DFT results

Q: What does RPBE give for Cu_4 on bare CoSi2(111) terminated by a Si-Co-Si trilayer (lowest form found, unreacted with the surface) (remark: the same calculation in r2SCAN+rVV10 missed its lab check; the flat form isn't level)?
A: The energy released per atom when isolated adatoms aggregate into the cluster (positive if exothermic) is -0.47 eV, the detachment energy of one atom to an isolated adatom is -0.55 eV, the formation energy per metal atom (reference: bulk metal) is -0.14 eV and the binding energy per atom relative to free atoms (positive = bound) is 3.17 eV.

Q: What does r2SCAN meta-GGA give for polar orthorhombic (Pca2_1) HfO2, Y on 12.5% of cation sites, Ce on 6.25% of cation sites, compensating O vacancies on 3.12% of O sites (stress-free, one quasi-random Hf26Y4Ce2O62 cell, single domain, axis 1 the long one and 3 along the polarization as counted from fluorite) (remark: not checked against measurements; the polar phase is strongly distorted)?
A: The e33 piezoelectric coefficient is -0.45 C/m2, the e31 piezoelectric coefficient is -0.22 C/m2, the e32 piezoelectric coefficient is -0.72 C/m2, the e15 piezoelectric coefficient is 0.16 C/m2 and the e24 piezoelectric coefficient is 0.59 C/m2.

Task: estimate the RPBE//rev-vdW-DF2 result for Mo(CH3NCH2)(N(CH3)2)3 adsorbed on Si-terminated tetragonal MoSi2(112) (remark: the same calculation in rev-vdW-DF2 missed its lab check).
Answer: formation energy taking Mo(s), CH4(g), NH3(g) and H2(g) as the reference states 10.81 eV

Q: What does ωB97M-V//ωB97X-D3(BJ) give for gaseous Pt(MeCp)Me⁺ (cation of: methyl(methylcyclopentadienyl)platinum)?
A: The spin multiplicity of the ground state is 2.

Task: estimate the r2SCAN meta-GGA result for N on O's site next to a vacancy of In in bixbyite In2O3 [Ia-3] (charge +4, C1 symmetry, local vibrational mode: the 2nd highest of 6 found about its light atoms) (remark: its lab check passed, but had no case like this; further local modes may be missing).
Answer: harmonic wavenumber shift Δν for ¹⁵N-for-¹⁴N substitution at the defect's nitrogen atom -27.0 cm^-1

Task: estimate the optB88-vdW//rev-vdW-DF2 result for the (310) face of CuAl [C2/m] (outer planes as cut: Cu/Cu/Al/Al at depths of 0.0/0.3/0.6/0.7 Å, axes: 12.1 × 4.1 × 6.9 Å) (remark: not checked against measurements).
Answer: surface energy per unit area (at mid-range chemical potentials) 1.49 J/m^2

Task: estimate the B3LYP-D4/C-PCM with no outer waters result for aqueous [Al(CH3O3S)(H2O)5]²⁺ (octahedral, singlet, ligand bound by 1 sulfuryl O; ligand, in any protonation state: methanesulfonate).
Answer: highest harmonic frequency 3803 cm^-1

Q: What does DD-PBE0 on HSE06 geometries give for the V_Zn-N_O associate in ZnO (charge 0, spin 1/2, about C1 symmetry, nucleus: Zn with 3 O at 1.96 to 1.99 Å and 1 N at 1.99 Å, 1.99 Å from the atom with the most spin) (remark: this charge is never the stable one; the sign means little, as η is near 1)?
A: The quadrupole coupling constant of ⁶⁷Zn is 17.3 MHz.

Q: What does r2SCAN-D4//ωB97X-D3(BJ) give for gaseous Cu(acac)(CNMe) (name: (acetylacetonato)(methyl isocyanide)copper) (remark: not checked against measurements; the double hybrid and the other functionals disagree)?
A: The vertical ionisation energy (VIE) is 6.99 eV and the adiabatic ionisation energy is 6.75 eV.

Task: estimate the r2SCAN meta-GGA result for F_C in 4H-SiC (4H polytype, charge -1, Cs symmetry, atom: the defect's F, with 1 Si as neighbours).
Answer: largest wavenumber from the one-atom partial Hessian (rest of the lattice frozen) 599 cm^-1, ν̃_E (intermediate-stiffness axis, all other atoms fixed) 313 cm^-1 and Einstein wavenumber along the softest principal axis (all other atoms fixed) 180 cm^-1

Task: estimate the transition-state theory on ωB97M-V//r2SCAN+rVV10 result for HfCl4 adsorbed on (101)-oriented α-cristobalite SiO2 capped with 4.9 NH2 per nm² of surface (1.63 nm² cell, gas at 10 Pa) (remark: not checked against measurements; the slab has a lower form; the surface is metastable, as it has a lower form).
Answer: base-10 logarithm of the equilibrium fractional coverage of the intact adsorbate at 250 °C, without reactions 0.0

Q: What does LDA on r2SCAN+rVV10 geometries give for wurtzite AlN(0001) sandwiched between short-circuited B-terminated ZrB2(0001) electrodes (8 cation planes thick, AlB2-type ZrB2 strained to fit the film, abrupt single-domain model) (remark: the same calculation in r2SCAN+rVV10 missed its lab check; includes any change in the interface's bonding)?
A: The ΔΦB for electrons (P away from electrode − P toward electrode) is -1.29 eV.